DFT results

r2SCAN predicts that the neutral Ag_Ca defect in CaAg2Si2 (space group #139) (supercell size: 25 atoms) has an average outward relaxation of the first-neighbor shell around the defect of 0.003 Å and a maximum displacement of a host atom from its unrelaxed position of 0.061 Å.
r2SCAN predicts that Nb3Ir (space group #223) has a DOS within ~0.4 eV of EF of 0.671 states/eV per atom.
rev-vdW-DF2 predicts that the neutral Va_Pt defect in Rh3PtAl4 (space group #123) (supercell size: 32 atoms) has a DOS within ~0.4 eV of EF of 0.314 states/eV per atom.
SCAN+rVV10 gives Y substituting for Gd in GdAl2Si2 (space group P-3m1) (1 in 6) a DOS within ~0.4 eV of EF of 0.297 states/eV per atom, a spin polarization near EF of 6.11 %, a cell spin magnetic moment of 36.68 μ_B and a largest local spin magnetic moment μ_spin of 6.969 μ_B.